Computed values

With HSE06 hybrid DFT, we obtain for C on Si's site with added H near the interface of nitrided SiO2 on the polar faces of 4H-SiC (5.8 Å into the 4H-SiC from interface 1, the Si face, (0001), of 4H-SiC against nitrided SiO2) (remark: one site in one model; not checked against measurements) an E_b (positive = bound) vs. H_i at 4.9 Å depth in 4H-SiC, E_F = E_VBM of 4H-SiC of 1.85 eV, a H binding energy, interstitial reference 4.9 Å into the 4H-SiC (positive = bound), E_F at the 4H-SiC midgap of 1.96 eV and a H trapping energy relative to the H interstitial 4.9 Å into 4H-SiC (positive = bound), E_F = E_C of 4H-SiC of 1.28 eV.